First-principles data

zincite (zinc(II) oxide), B$_\text{O}$, charge state +3, off-site B (interstitial–vacancy-like), free-carrier scattering neglected, defect concentration 1×10²⁰ cm⁻³, directionally averaged by HSE06 (partly with r2SCAN force constants) + T-matrix and Boltzmann transport (remark: the same calculation in r2SCAN missed its lab check on dopants that give free carriers; the defect's scattering is probably a little low; from a small supercell, whose images affect the defect strongly; the force constants are rough) -> lattice thermal conductivity at 300 K (free paths limited by boundaries to 20 nm) 6.68 W/(m K), lattice thermal conductivity at 300 K (free paths limited by boundaries to 100 nm) 9.79 W/(m K), lattice thermal conductivity at 300 K (free paths limited by boundaries to 1000 nm) 13.7 W/(m K)
germanium-I, Ir$_\text{Ge}$, defect charge -1, concentration 1e20 cm⁻³, carrier-phonon scattering not included by PBEsol (partly with r2SCAN force constants) + T-matrix and Boltzmann transport (remark: the same calculation in r2SCAN missed its lab check on dopants that give free carriers; rough, as its electronic state depends on the k-points; the host's gap nearly or wholly closes in this functional; the force constants are rough; sensitive to a small gap between the defect's levels) -> lattice thermal conductivity at 300 K (free paths limited by boundaries to 20 nm) 5.33 W/(m K), lattice thermal conductivity at 300 K (free paths limited by boundaries to 100 nm) 8.96 W/(m K), lattice thermal conductivity at 300 K (free paths limited by boundaries to 1000 nm) 11.9 W/(m K)
indium gallium zinc oxide (R3m), Mn$_\text{Ga}$, 1×10²⁰ neutral defects per cm³, each with 4 unpaired electrons, host modeled as ordered by PBEsol (partly with r2SCAN force constants) + T-matrix and Boltzmann transport (remark: the same calculation in r2SCAN missed its lab check; leaves out scattering by the defect's spin or reorientation; the real, disordered material conducts heat much less well) -> lattice thermal conductivity at 300 K (perpendicular to c) 24.8 W/(m K), lattice thermal conductivity at 300 K (along c) 16.5 W/(m K)
carbon (Fd-3m), Gd$_\text{C}$, 1 × 10²⁰ cm⁻³ neutral defects, each with 1 unpaired spin by r2SCAN + T-matrix and Boltzmann transport (remark: this method missed its lab check; leaves out scattering by the defect's spin or reorientation; the force constants are rough; its structure depends on the supercell's size) -> lattice thermal conductivity at 300 K (free paths limited by boundaries to 20 nm) 57.4 W/(m K), lattice thermal conductivity at 300 K (free paths limited by boundaries to 100 nm) 139 W/(m K), lattice thermal conductivity at 300 K (free paths limited by boundaries to 1000 nm) 229 W/(m K)
cubic indium(III) arsenide (F-43m), Cd$_\text{In}$, defect charge -1, concentration 1e20 cm⁻³, carrier-phonon scattering not included by r2SCAN + T-matrix and Boltzmann transport (remark: this method missed its lab check on dopants that give free carriers; the host's gap nearly or wholly closes in this functional) -> lattice thermal conductivity at 300 K (with only the defect's mass change) 24.2 W/(m K)
magnesia (Fm-3m), Cr$_\text{Mg}$, 1×10^20 uncharged defects per cm³, each with 4 unpaired electrons by PBEsol (partly with r2SCAN force constants) + T-matrix and Boltzmann transport (remark: the same calculation in r2SCAN missed its lab check; leaves out scattering by the defect's spin or reorientation; may not be converged in the phonon mesh; sensitive to a small gap between the defect's levels) -> lattice thermal conductivity at 300 K (with only the defect's mass change) 47.8 W/(m K), lattice thermal conductivity at 300 K (with only the defect's force-constant change) 48.3 W/(m K)
zinc-blende silicon carbide, Li$_\text{Si}$, defect charge -1, spin moment 2 μ$_B$, phonon-electron scattering not included by r2SCAN + T-matrix and Boltzmann transport (remark: this method missed its lab check on dopants that give free carriers; the defect's scattering is probably a little low; leaves out scattering by the defect's spin or reorientation; may not be converged in the phonon mesh; rough, as its electronic state depends on the k-points) -> lattice thermal conductivity at 300 K (1e17 defects/cm³) 504 W/(m K), lattice thermal conductivity at 300 K (1e18 defects/cm³) 494 W/(m K), lattice thermal conductivity at 300 K (1e19 defects/cm³) 426 W/(m K), lattice thermal conductivity at 300 K (1e20 defects/cm³) 242 W/(m K), lattice thermal conductivity at 300 K (1e21 defects/cm³) 96.1 W/(m K)
wurtzite gallium(III) nitride, Ni$_\text{Ga}$, 1 × 10^20 defects per cm^3, each with charge -1 and 2 unpaired electrons, no phonon scattering by free carriers by PBEsol (partly with r2SCAN force constants) + T-matrix and Boltzmann transport (remark: the same calculation in r2SCAN missed its lab check on dopants that give free carriers; the defect's scattering is probably a little low; leaves out scattering by the defect's spin or reorientation; from a small supercell, whose images affect the defect strongly; sensitive to a small gap between the defect's levels) -> lattice thermal conductivity at 300 K (perpendicular to c) 105 W/(m K), lattice thermal conductivity at 300 K (along c) 114 W/(m K)
alpha-aluminium oxide, Si$_\text{i}$, +2 charge state, 1 × 10²⁰ defects per cm³, excluding scattering by free carriers, isotropic average by PBEsol (partly with r2SCAN force constants) + T-matrix and Boltzmann transport (remark: the same calculation in r2SCAN missed its lab check on dopants that give free carriers; the defect's scattering is probably a little low) -> lattice thermal conductivity at 300 K (free paths limited by boundaries to 20 nm) 8.98 W/(m K), lattice thermal conductivity at 300 K (free paths limited by boundaries to 100 nm) 13.3 W/(m K), lattice thermal conductivity at 300 K (free paths limited by boundaries to 1000 nm) 19.5 W/(m K)
rutile stannic oxide (P4$_2$/mnm), Al$_\text{Sn}$, neutral spin-1/2 defects at 1×10²⁰ cm⁻³, direction-averaged by HSE06 (partly with r2SCAN force constants) + T-matrix and Boltzmann transport (remark: the same calculation in r2SCAN missed its lab check; leaves out scattering by the defect's spin or reorientation) -> lattice thermal conductivity at 300 K (with only the defect's mass change) 41.4 W/(m K), lattice thermal conductivity at 300 K (with only the defect's force-constant change) 32.3 W/(m K)
beta-silicon nitride (P6$_3$/m), C$_\text{i}$, charge state -2, free-carrier scattering neglected, directionally averaged by r2SCAN + T-matrix and Boltzmann transport (remark: this method missed its lab check on dopants that give free carriers; the defect's scattering is probably a little low; this method makes the pure crystal's conductivity far too high) -> lattice thermal conductivity at 300 K (1e17 defects/cm³) 204 W/(m K), lattice thermal conductivity at 300 K (1e18 defects/cm³) 200 W/(m K), lattice thermal conductivity at 300 K (1e19 defects/cm³) 168 W/(m K), lattice thermal conductivity at 300 K (1e20 defects/cm³) 81.5 W/(m K)
α-gallia, F$_\text{i}$, defect charge -1, concentration 1e20 cm⁻³, carrier-phonon scattering not included by r2SCAN + T-matrix and Boltzmann transport (remark: this method missed its lab check on dopants that give free carriers; the defect's scattering is probably a little low) -> lattice thermal conductivity at 300 K (perpendicular to c) 14.9 W/(m K), lattice thermal conductivity at 300 K (along c) 15.8 W/(m K)
m-zirconium oxide, H$_\text{O}$, 3-fold O site, q = -1, no phonon-carrier scattering, isotropic average by PBEsol (partly with r2SCAN force constants) + T-matrix and Boltzmann transport (remark: the same calculation in r2SCAN missed its lab check on dopants that give free carriers; the defect's scattering is probably a little low; the change in the bonds probably reaches beyond the atoms calculated; the host's anharmonic force constants fit less well than usual; rough, as an atom is too loosely held to be harmonic; sensitive to a small gap between the defect's levels) -> lattice thermal conductivity at 300 K (1e17 defects/cm³) 10.7 W/(m K), lattice thermal conductivity at 300 K (1e18 defects/cm³) 10.7 W/(m K), lattice thermal conductivity at 300 K (1e19 defects/cm³) 10.5 W/(m K), lattice thermal conductivity at 300 K (1e20 defects/cm³) 9.07 W/(m K), lattice thermal conductivity at 300 K (1e21 defects/cm³) 5.36 W/(m K)
zinc-blende ZnTe, O$_\text{Te}$, 1×10²⁰ cm⁻³ neutral defects, O displaced from the lattice site after relaxation by r2SCAN + T-matrix and Boltzmann transport (remark: this method missed its lab check) -> lattice thermal conductivity at 300 K (with only the defect's mass change) 14.8 W/(m K), lattice thermal conductivity at 300 K (with only the defect's force-constant change) 7.73 W/(m K)